Simulation summary

Within binary-encounter-Bethe (BEB) theory on Hartree-Fock orbitals with an ωB97M-V threshold, gaseous InHBr2 (name: dibromohydridoindium) (remark: this method missed its lab check) is found to have a maximum total ionisation cross section by electron impact of 12.2 Å².
gaseous Mo(CO)5(PH3) (name: pentacarbonyl(phosphine)molybdenum) was studied in binary-encounter-Bethe (BEB) theory on G0W0 levels//ωB97X-D3(BJ) (remark: not checked against measurements), where its maximum total ionisation cross section by electron impact equals 26.2 Å² and its E(σ_max) for electron-impact ionization equals 80 eV.
Within binary-encounter-Bethe (BEB) theory on G0W0 levels//ωB97X-D3(BJ), gaseous SiEt (name: ethylsilicon) (remark: this method missed its lab check) is found to have a maximum total ionisation cross section by electron impact of 10.4 Å².
gaseous HfF2(NH3) (name: amminedifluorohafnium) was studied in binary-encounter-Bethe (BEB) theory on G0W0 levels//ωB97X-D3(BJ) (remark: not checked against measurements; the spin-orbit correction may lower a closed shell slightly too much), where its maximum total ionisation cross section by electron impact equals 11.1 Å² and its E(σ_max) for electron-impact ionization equals 76 eV.
gaseous RuF3(OH) (name: trifluoro(hydroxo)ruthenium) was studied in binary-encounter-Bethe (BEB) theory on G0W0 levels//ωB97X-D3(BJ) (remark: not checked against measurements; a ground state's spin is unsure), where its maximum total ionisation cross section by electron impact equals 10.3 Å² and its E(σ_max) for electron-impact ionization equals 106 eV.
Within binary-encounter-Bethe (BEB) theory on Hartree-Fock orbitals with an ωB97M-V threshold, gaseous SnMe2Et (name: ethyldimethyltin) (remark: this method missed its lab check) is found to have a maximum total ionisation cross section by electron impact of 16.0 Å².
gaseous Pt(OH)(dmap) (name: (1-dimethylamino-2-propoxo)(hydroxo)platinum) was studied in binary-encounter-Bethe (BEB) theory on Hartree-Fock orbitals with an ωB97M-V threshold (remark: not checked against measurements), where its maximum total ionisation cross section by electron impact equals 23.9 Å² and its E(σ_max) for electron-impact ionization equals 82 eV.
gaseous W(CO)5(PMe3) (name: pentacarbonyl(trimethylphosphine)tungsten) was studied in binary-encounter-Bethe (BEB) theory on Hartree-Fock orbitals with an ωB97M-V threshold (remark: not checked against measurements), where its maximum total ionisation cross section by electron impact equals 29.9 Å² and its E(σ_max) for electron-impact ionization equals 82 eV.